DFT results

HgS (C2/c), (112) surface | DFT (r2SCAN) | surface formation energy: 0.19 J/m2
(11-3) SrLaMnNbO6 surface (#7) | r²SCAN+U | surface formation energy: 1.16 J/m2
(114) TiFe4Co4ZnGa2 surface (#119) | DFT (r2SCAN) | surface formation energy: 2.11 J/m2
(10-1) BaSr5O6 surface (#12) | DFT (r2SCAN) | surface formation energy: 0.56 J/m2
Mg2SbN (Cmcm), (010) surface | DFT (r2SCAN) | surface formation energy: 0.28 J/m2
(021) TlBi2SbTe2I6 surface (#5) | r²SCAN+rVV10 | surface formation energy: 0.26 J/m2
TiSnF6 (P1), (001) surface | DFT (r2SCAN) | surface formation energy: 0.10 J/m2
Li4Ag3Se (Cmcm), (061) surface | DFT (r2SCAN) | surface formation energy: 0.58 J/m2
(111) sillenite PbBi12O20 surface | DFT (r2SCAN) (remark: may be polar) | surface formation energy: 0.58 J/m2
(210) MgAl2SiN4 surface (#31) | DFT (r2SCAN) | surface formation energy: 2.34 J/m2
Ge3Te4S2 (Fdd2), (010) surface | DFT (r2SCAN) | surface formation energy: 0.21 J/m2
(103) chalcopyrite magnesium silicon phosphide surface | r²SCAN+rVV10 | surface formation energy: 1.14 J/m2
β-SbO2 (C2/c), (100) surface | r²SCAN+rVV10 (remark: may be polar) | surface formation energy: 1.58 J/m2
(10-11) RhIrSe3 surface (#161) | r²SCAN+rVV10 | surface formation energy: 1.31 J/m2
(310) TlFeOF2 surface (#123) | r²SCAN+U | surface formation energy: 0.36 J/m2
(001) CoNi surface (#51) | DFT (r2SCAN) | surface formation energy: 2.39 J/m2
(111) Cu6Mn13Ga5Te24 surface (#21) | r²SCAN+rVV10 | surface formation energy: 0.55 J/m2
SnS2 (Fd-3m), (210) surface | r²SCAN+rVV10 | surface formation energy: 0.53 J/m2
(211) LuMgZn2 surface (#225) | DFT (r2SCAN) | surface formation energy: 1.38 J/m2
(01-12) TlAu3S2 surface (#164) | DFT (PBEsol) | surface formation energy: 0.17 J/m2
(011) CsBaBiUO7 surface (#74) | DFT (r2SCAN) (remark: may be polar) | surface formation energy: 0.72 J/m2
(20-3) (S4)(S6)(As4O6)2 surface (#8) | r²SCAN+rVV10 | surface formation energy: 0.12 J/m2
(11-1) AlSiO2N surface (#9) | DFT (r2SCAN) | surface formation energy: 1.68 J/m2
(101) Sc2MgIr2Sb2 surface (#122) | DFT (r2SCAN) | surface formation energy: 1.17 J/m2